DFT results

Formula	Case	Functional	Remark	Result
α-cristobalite SiO2(101) with 4.9 single silanols per nm²	band of the C-C stretch of CH2 bonded to C and Si (mixed with the C-C stretch of CH3 bonded to C; skeletal bend at Si bonded to C and three O; the higher in wavenumber of 2 such; one mode per cell) at the reacting site after the step O-H* + Si(nPr)(OMe)3 → O-Si(nPr)(OMe)2* + MeOH, 1.6 nm² cell	r2SCAN+rVV10	the product may have lower forms	avg. bond length (stretching bonds) 1.538 angstrom; Cartesian force constant of the bonded pair projected onto the bond axis 16.3 eV/Å²; contribution of the assigned motion to the band 28 %
Si(100)-(2×1), with one OH and one H on each dimer, and every OH on the same side of the row	band of the C-H stretch of CH2 bonded to C and N (the higher in wavenumber of 2 such; one mode per cell) at the reacting site after the step O-H* + Hf(NEtMe)4 → O-Hf(NEtMe)3* + HNEtMe, 1.2 nm² cell	r2SCAN+rVV10	the product may have lower forms	avg. bond length (stretching bonds) 1.098 angstrom; Cartesian force constant of the bonded pair projected onto the bond axis 28.6 eV/Å²
(0001)-oriented β-Si3N4 with 6.0 NH2 and 6.0 NH surface species per nm²	band of the N-H stretch of hydrogen-bonded NH bonded to two Si (one mode per cell) at the reacting site after the step N-HfCl3* + NH3 → N-HfCl2(NH2)* + HCl (earlier: HfCl4 binds at N-H and loses Cl as HCl), 1.5 nm² cell	rev-vdW-DF2	the product may have lower forms	avg. bond length (stretching bonds) 1.046 angstrom